Relaxed structures from a DFT study of As on Al's site at the As core of the 30° Shockley partial in AlAs (F-43m)

They can include metastable forms and reference structures, such as a clean host or a free molecule. Learned potentials proposed many of the starting structures, and made any amorphous part.

The defect in the dipole's cell (Al287As289, charge -1, net moment 1 μB), relaxed in r2SCAN:
576
Lattice="21.4726 -19.6914 0.9582 20.3661 19.6914 -0.876 0 0 16.0645" pbc="T T T"
As 12.515 9.417 -0.38
Al 14.851 10.228 -0.254
Al 28.774 10.253 -0.302
As 17.224 6.146 -0.21
As 24.191 6.137 -0.173
Al 19.548 6.957 -0.173
Al 26.502 6.955 -0.226
As 19.522 9.416 -0.182
As 26.471 9.412 -0.225
Al 21.843 10.234 -0.173
As 14.877 12.692 -0.224
Al 24.166 13.517 -0.155
Al 24.261 3.679 -0.121
As 21.848 12.694 -0.13
Al 17.21 13.508 -0.144
As 17.27 15.967 -0.051
As 24.197 15.981 -0.065
Al 19.601 16.804 -0.021
Al 13.023 -2.917 0.223
Al 26.908 -2.864 0.22
As 29.342 -6.957 0.381
Al 10.757 -6.306 0.444
As 10.791 -3.901 0.41
As 31.69 -3.601 0.371
Al 31.67 -6.086 0.474
As 8.408 -6.996 0.613
Al 6.149 -2.894 0.777
Al 34.044 -2.822 0.833
As 6.246 -0.389 0.999
As 41.247 -0.423 1.09
Al 38.956 0.412 1.144
Al 3.954 0.453 1.062
As 34.206 -0.378 1.235
As 4.221 2.898 1.235
Al 6.585 3.648 1.278
As 9.609 -0.592 1.439
As 6.66 6.117 1.391
Al 34.54 3.749 1.483
As 34.585 6.197 1.517
Al 9.004 6.919 1.546
As 32.233 3.022 1.639
Al 11.346 10.258 1.606
As 11.447 2.795 1.652
As 13.708 6.133 1.7
Al 29.956 7.015 1.662
As 29.942 9.459 1.683
Al 13.765 3.67 1.771
Al 27.724 3.686 1.83
As 20.715 6.139 1.842
As 27.664 6.147 1.775
Al 16.039 6.952 1.786
Al 23.032 6.957 1.835
As 16.023 9.413 1.767
As 23.003 9.416 1.83
Al 18.352 10.228 1.825
Al 25.319 10.237 1.792
As 25.317 12.696 1.834
As 30.078 -0.431 1.92
Al 11.786 0.352 1.928
As 18.467 2.866 1.88
As 25.422 2.86 1.893
Al 20.783 3.681 1.897
As 18.365 12.689 1.865
Al 20.689 13.51 1.887
As 23.26 -0.421 2.031
Al 18.623 0.411 2.029
Al 25.563 0.403 2.001
As 20.733 15.97 1.979
Al 23.051 16.806 1.967
As 16.33 -0.414 2.054
As 18.747 -16.816 2.218
Al 21.062 -15.984 2.184
Al 21.14 -6.147 2.242
As 21.083 -3.691 2.167
Al 16.443 -2.872 2.178
Al 23.399 -2.876 2.175
As 21.138 -13.523 2.253
Al 16.525 -12.689 2.31
Al 23.46 -12.702 2.263
As 16.533 -10.234 2.327
As 23.49 -10.242 2.283
Al 18.845 -9.419 2.282
Al 25.82 -9.437 2.33
As 18.826 -6.963 2.256
As 25.813 -6.975 2.294
Al 14.189 -6.162 2.323
As 14.149 -3.706 2.257
As 28.098 -3.693 2.268
Al 9.602 -2.929 2.312
Al 30.42 -2.833 2.307
Al 32.208 0.67 2.307
Al 28.141 -6.152 2.365
As 30.496 -10.29 2.466
Al 11.902 -9.455 2.455
As 11.895 -7.015 2.47
As 32.838 -6.952 2.513
Al 7.26 -6.162 2.64
Al 35.182 -6.163 2.732
As 7.297 -3.702 2.735
As 35.236 -3.701 2.823
Al 37.589 -2.889 2.923
As 2.791 -0.419 3.018
As 37.806 -0.434 3.133
As 7.618 0.252 3.058
Al 0.51 0.424 3.052
Al 35.506 0.37 3.227
As 7.766 2.796 3.308
As 35.657 2.852 3.451
Al 33.432 7.001 3.544
Al 10.2 3.544 3.607
As 10.165 6.043 3.581
As 12.507 9.403 3.638
Al 31.141 3.828 3.68
As 31.102 6.262 3.668
Al 12.503 6.921 3.686
Al 28.784 10.26 3.706
As 14.954 2.858 3.814
As 28.887 2.861 3.827
As 17.217 6.135 3.807
As 24.195 6.14 3.841
Al 19.542 6.95 3.843
Al 26.506 6.966 3.787
As 19.518 9.409 3.833
As 26.476 9.423 3.789
Al 14.843 10.226 3.763
Al 21.84 10.229 3.843
As 14.865 12.693 3.794
As 21.952 2.86 3.915
Al 17.28 3.676 3.87
Al 24.258 3.681 3.893
As 21.846 12.689 3.883
Al 17.2 13.507 3.876
Al 24.163 13.514 3.858
As 24.198 15.974 3.944
As 19.796 -0.417 4.039
As 26.691 -0.423 4.042
Al 15.1 0.404 4.019
Al 22.094 0.404 4.026
Al 28.993 0.382 3.964
As 17.252 15.968 3.975
Al 19.583 16.804 4.002
As 12.787 -0.433 4.063
As 22.203 -16.807 4.188
Al 17.591 -15.995 4.24
Al 24.532 -15.968 4.206
As 17.608 -3.693 4.19
As 24.578 -3.699 4.206
Al 12.964 -2.885 4.249
Al 19.913 -2.872 4.164
Al 26.899 -2.87 4.243
As 17.666 -13.53 4.303
As 24.619 -13.512 4.275
Al 19.98 -12.705 4.268
Al 26.962 -12.726 4.342
As 26.998 -10.256 4.35
As 20.001 -10.244 4.288
Al 15.375 -9.422 4.345
Al 22.321 -9.426 4.287
As 15.355 -6.97 4.324
As 22.309 -6.967 4.26
Al 24.633 -6.157 4.287
Al 17.662 -6.148 4.263
As 13.07 -10.249 4.44
As 29.345 -6.956 4.396
As 10.661 -3.673 4.412
As 31.704 -3.594 4.383
Al 29.333 -9.435 4.45
Al 10.706 -6.142 4.451
Al 31.674 -6.084 4.488
As 8.407 -6.981 4.622
Al 6.141 -2.866 4.782
Al 34.08 -2.854 4.836
Al 32.277 0.668 4.895
As 6.146 -0.404 5.049
Al 3.897 0.448 5.047
As 41.195 -0.422 5.128
Al 38.902 0.411 5.185
As 34.411 -0.446 5.27
As 4.21 2.89 5.251
Al 6.58 3.637 5.342
As 6.656 6.113 5.391
Al 34.563 3.753 5.482
As 34.594 6.2 5.53
Al 9.001 6.911 5.562
Al 11.343 10.256 5.622
As 11.414 2.803 5.687
As 32.275 3 5.659
As 13.699 6.124 5.72
Al 29.951 7.027 5.692
As 29.938 9.469 5.703
Al 13.748 3.659 5.793
Al 27.715 3.691 5.819
As 27.661 6.152 5.787
Al 16.032 6.946 5.8
Al 23.029 6.95 5.85
As 16.02 9.407 5.78
As 22.997 9.407 5.846
Al 18.35 10.224 5.839
Al 25.312 10.225 5.809
As 18.465 2.862 5.895
As 25.415 2.861 5.905
Al 20.781 3.676 5.913
As 20.712 6.134 5.857
As 18.365 12.684 5.878
As 25.301 12.678 5.851
Al 20.688 13.508 5.9
As 16.313 -0.417 6.024
As 30.274 -0.366 5.963
Al 18.611 0.406 6.02
Al 25.532 0.403 6.03
As 20.734 15.968 5.989
Al 23.052 16.808 5.974
As 23.237 -0.425 6.055
Al 11.637 0.374 6.094
As 18.732 -16.817 6.236
Al 21.048 -15.982 6.205
As 21.08 -3.693 6.187
Al 16.43 -2.873 6.182
Al 23.394 -2.879 6.193
As 21.134 -13.522 6.271
Al 16.532 -12.686 6.325
Al 23.457 -12.698 6.285
As 16.535 -10.232 6.345
As 23.491 -10.238 6.3
Al 18.846 -9.419 6.3
Al 25.824 -9.432 6.346
As 18.825 -6.963 6.275
As 25.823 -6.967 6.309
Al 14.182 -6.159 6.329
Al 21.139 -6.149 6.26
As 14.134 -3.706 6.252
As 28.124 -3.672 6.28
Al 30.45 -2.797 6.319
Al 11.894 -9.437 6.445
As 11.879 -6.991 6.429
Al 28.152 -6.138 6.379
As 30.495 -10.296 6.479
As 32.834 -6.953 6.53
Al 9.55 -2.967 6.524
Al 7.243 -6.191 6.654
As 7.245 -3.751 6.746
Al 35.176 -6.163 6.758
As 9.552 -0.58 6.842
As 35.221 -3.701 6.865
Al 37.572 -2.882 6.952
As 2.778 -0.419 7.032
Al 7.388 0.413 7.039
Al 0.507 0.423 7.068
As 37.754 -0.423 7.194
Al 35.456 0.432 7.314
As 7.779 2.843 7.35
As 35.656 2.89 7.479
Al 10.171 3.587 7.632
As 10.174 6.074 7.604
Al 33.427 7.003 7.552
Al 31.119 3.764 7.671
As 31.111 6.215 7.672
Al 12.506 6.936 7.704
As 12.512 9.414 7.654
Al 28.773 10.254 7.725
As 14.962 2.855 7.829
As 28.853 2.885 7.832
As 17.218 6.139 7.822
Al 26.501 6.954 7.805
As 19.517 9.41 7.849
As 26.47 9.41 7.806
Al 14.849 10.226 7.779
As 14.875 12.69 7.809
Al 29.028 0.435 7.915
As 21.95 2.856 7.933
Al 17.28 3.681 7.884
Al 24.26 3.678 7.911
As 24.19 6.135 7.858
Al 19.542 6.951 7.858
Al 21.838 10.228 7.858
As 21.841 12.687 7.9
Al 17.207 13.506 7.889
Al 24.157 13.511 7.873
As 26.729 -0.414 8.028
Al 15.182 0.4 8.034
Al 22.072 0.4 8.046
As 17.266 15.966 7.984
As 24.187 15.97 7.958
Al 19.597 16.802 8.016
As 12.919 -0.444 8.071
As 19.767 -0.417 8.052
As 22.2 -16.807 8.203
Al 24.531 -15.975 8.226
As 17.593 -3.691 8.201
As 24.587 -3.694 8.218
Al 19.901 -2.872 8.178
Al 17.597 -15.987 8.265
As 17.668 -13.525 8.322
As 24.62 -13.517 8.292
Al 19.982 -12.702 8.288
As 20.005 -10.242 8.305
Al 22.325 -9.424 8.305
As 15.343 -6.968 8.336
As 22.314 -6.965 8.275
Al 24.638 -6.153 8.301
Al 17.652 -6.147 8.278
Al 12.98 -2.901 8.267
Al 26.909 -2.864 8.251
Al 26.964 -12.73 8.356
As 26.997 -10.26 8.363
As 13.054 -10.236 8.445
Al 15.366 -9.423 8.359
As 29.342 -6.959 8.412
As 31.69 -3.601 8.404
Al 29.332 -9.438 8.464
Al 10.74 -6.251 8.479
Al 31.67 -6.087 8.505
As 10.734 -3.839 8.463
As 8.405 -6.998 8.637
Al 6.13 -2.877 8.784
Al 34.044 -2.822 8.867
As 6.191 -0.416 9.002
Al 3.937 0.433 9.045
As 41.23 -0.426 9.153
Al 38.945 0.412 9.193
As 34.208 -0.379 9.272
As 4.229 2.887 9.264
Al 6.597 3.673 9.346
As 6.655 6.14 9.421
Al 34.54 3.748 9.514
As 34.584 6.197 9.544
Al 9.003 6.928 9.582
Al 11.347 10.263 9.639
As 11.433 2.809 9.688
As 32.232 3.022 9.671
As 13.707 6.132 9.734
Al 29.955 7.015 9.693
As 29.939 9.459 9.713
Al 13.754 3.667 9.803
As 27.664 6.146 9.806
Al 16.037 6.951 9.817
As 16.024 9.413 9.799
Al 25.311 10.225 9.823
As 18.463 2.862 9.911
As 25.422 2.859 9.924
Al 20.779 3.677 9.928
Al 27.724 3.685 9.862
As 20.711 6.135 9.873
Al 23.027 6.951 9.867
As 22.996 9.408 9.862
Al 18.352 10.228 9.856
As 18.367 12.689 9.897
As 25.303 12.679 9.863
Al 20.692 13.512 9.918
As 9.521 -0.594 10.011
As 30.079 -0.431 9.952
Al 11.708 0.369 10.038
Al 25.564 0.402 10.03
As 20.743 15.972 10.011
Al 23.065 16.81 9.993
As 16.316 -0.418 10.074
As 23.261 -0.423 10.057
Al 18.612 0.407 10.053
Al 21.057 -15.982 10.224
As 21.084 -3.692 10.195
Al 16.434 -2.874 10.207
Al 23.399 -2.877 10.205
As 18.743 -16.816 10.254
As 21.137 -13.522 10.29
Al 16.526 -12.69 10.342
Al 23.461 -12.702 10.303
As 23.49 -10.242 10.318
Al 18.845 -9.42 10.313
As 18.825 -6.964 10.284
As 25.814 -6.976 10.325
Al 21.14 -6.148 10.273
As 14.138 -3.708 10.282
As 28.098 -3.693 10.3
Al 30.42 -2.833 10.339
Al 32.208 0.67 10.341
As 16.533 -10.236 10.356
Al 25.821 -9.437 10.361
Al 14.184 -6.162 10.353
Al 28.142 -6.152 10.396
Al 9.555 -2.963 10.444
As 30.497 -10.282 10.498
Al 11.899 -9.453 10.478
As 11.889 -7.013 10.487
As 32.84 -6.948 10.546
Al 7.246 -6.194 10.665
As 7.255 -3.753 10.745
Al 35.183 -6.161 10.765
As 35.237 -3.7 10.857
Al 37.591 -2.888 10.96
Al 7.523 0.385 10.96
As 2.832 -0.417 11.056
Al 0.544 0.42 11.096
As 37.805 -0.434 11.181
Al 35.506 0.371 11.267
As 7.807 2.829 11.346
As 35.656 2.854 11.485
Al 10.186 3.585 11.632
As 10.183 6.074 11.618
Al 33.432 6.997 11.571
Al 31.14 3.828 11.712
As 31.101 6.261 11.699
Al 12.512 6.938 11.719
As 12.516 9.416 11.67
Al 28.781 10.251 11.741
As 14.957 2.855 11.845
As 17.218 6.136 11.839
Al 26.504 6.962 11.819
As 26.473 9.418 11.821
Al 14.85 10.234 11.796
As 14.872 12.7 11.827
As 21.952 2.859 11.945
As 28.886 2.86 11.859
Al 17.281 3.676 11.902
Al 24.258 3.68 11.924
As 24.194 6.138 11.873
Al 19.542 6.951 11.875
As 19.519 9.411 11.865
Al 21.841 10.23 11.874
As 21.849 12.69 11.916
Al 17.207 13.512 11.908
Al 24.168 13.514 11.888
Al 28.991 0.382 11.995
As 17.264 15.972 12.009
As 24.213 15.976 11.975
Al 19.598 16.806 12.034
As 12.829 -0.442 12.11
As 19.804 -0.418 12.057
As 26.689 -0.423 12.073
Al 15.129 0.401 12.06
Al 22.099 0.403 12.052
As 22.214 -16.808 12.221
Al 24.548 -15.982 12.235
As 17.612 -3.696 12.213
As 24.578 -3.7 12.237
Al 19.915 -2.873 12.191
Al 17.59 -15.994 12.275
As 17.665 -13.529 12.337
As 24.625 -13.521 12.311
Al 19.979 -12.705 12.304
As 20.001 -10.243 12.321
Al 22.321 -9.425 12.321
As 15.358 -6.976 12.348
As 22.308 -6.967 12.292
Al 17.663 -6.151 12.292
Al 24.633 -6.158 12.319
Al 12.973 -2.895 12.287
Al 26.898 -2.871 12.274
Al 26.964 -12.716 12.377
As 26.998 -10.248 12.384
Al 15.376 -9.427 12.373
As 29.346 -6.951 12.429
As 31.703 -3.591 12.415
As 13.071 -10.255 12.461
Al 29.333 -9.429 12.483
Al 10.716 -6.192 12.495
Al 31.675 -6.081 12.52
As 10.686 -3.739 12.471
As 8.402 -6.993 12.655
Al 6.168 -2.89 12.795
Al 34.08 -2.853 12.869
Al 32.273 0.67 12.929
As 6.351 -0.427 12.987
Al 4.054 0.423 13.046
As 41.226 -0.421 13.171
Al 38.924 0.411 13.224
As 34.406 -0.445 13.306
As 4.256 2.881 13.275
Al 6.618 3.669 13.34
As 6.664 6.136 13.431
Al 34.562 3.754 13.515
As 34.592 6.201 13.562
Al 9.009 6.929 13.593
As 11.417 2.794 13.712
As 32.274 3.001 13.692
Al 29.949 7.023 13.726
As 29.938 9.465 13.738
Al 11.348 10.265 13.654
Al 13.752 3.656 13.822
As 13.704 6.124 13.751
As 27.659 6.15 13.82
Al 16.036 6.948 13.832
As 16.024 9.411 13.812
Al 25.312 10.224 13.842
As 18.472 2.865 13.926
As 25.414 2.86 13.937
Al 20.786 3.68 13.944
Al 27.714 3.689 13.851
As 20.715 6.137 13.889
Al 23.031 6.952 13.882
As 22.997 9.409 13.878
Al 18.354 10.228 13.871
As 18.373 12.689 13.911
As 25.302 12.678 13.885
Al 20.697 13.514 13.932
As 16.364 -0.422 14.046
As 30.27 -0.365 13.995
Al 18.647 0.41 14.047
As 20.754 15.975 14.023
Al 23.077 16.814 14.004
As 23.237 -0.425 14.086
Al 11.727 0.373 14.144
Al 25.531 0.402 14.062
Al 21.058 -15.986 14.235
As 21.08 -3.692 14.217
Al 16.451 -2.877 14.211
Al 23.395 -2.878 14.225
As 18.739 -16.816 14.269
As 21.137 -13.524 14.305
Al 23.461 -12.7 14.315
As 23.492 -10.239 14.333
Al 18.845 -9.418 14.332
As 18.824 -6.962 14.306
As 25.822 -6.966 14.343
Al 21.139 -6.148 14.292
As 14.161 -3.723 14.275
As 28.122 -3.671 14.313
Al 16.53 -12.685 14.357
As 16.533 -10.232 14.377
Al 25.823 -9.43 14.381
Al 14.194 -6.175 14.359
Al 28.152 -6.137 14.412
Al 30.449 -2.796 14.352
As 30.499 -10.282 14.513
Al 11.903 -9.467 14.477
As 11.899 -7.03 14.463
As 32.837 -6.947 14.562
Al 9.578 -3.065 14.561
Al 7.246 -6.202 14.691
Al 35.18 -6.159 14.79
As 7.248 -3.756 14.786
As 35.225 -3.698 14.896
Al 37.576 -2.88 14.982
As 9.647 -0.66 15.001
As 2.895 -0.412 15.049
Al 0.584 0.417 15.09
Al 7.468 0.409 15.057
As 37.755 -0.421 15.22
Al 35.457 0.434 15.345
As 7.805 2.841 15.363
As 35.657 2.892 15.511
As 10.182 6.077 15.633
Al 33.428 6.998 15.589
Al 10.194 3.592 15.663
Al 31.117 3.763 15.704
As 31.111 6.213 15.706
Al 12.512 6.939 15.734
Al 29.025 0.435 15.948
As 14.976 2.862 15.859
As 28.852 2.885 15.866
Al 17.292 3.689 15.915
As 21.953 2.859 15.965
As 13.032 -0.457 16.075
As 19.778 -0.415 16.091
As 26.726 -0.413 16.062
Al 15.265 0.415 16.052
Al 22.08 0.402 16.082
As 22.22 -16.81 16.23
Al 24.549 -15.982 16.236
As 17.602 -3.691 16.237
Al 19.908 -2.87 16.212
Al 17.599 -15.987 16.295
As 24.627 -13.522 16.32
Al 19.981 -12.702 16.318
As 20.004 -10.241 16.337
Al 22.323 -9.423 16.336
As 22.312 -6.964 16.307
Al 24.637 -6.152 16.335
Al 17.657 -6.148 16.312
As 24.585 -3.693 16.252
As 17.667 -13.524 16.354
Al 26.969 -12.729 16.39
As 26.999 -10.259 16.401
Al 15.368 -9.426 16.393
As 15.348 -6.971 16.373
As 13.057 -10.244 16.485
Al 29.332 -9.435 16.498
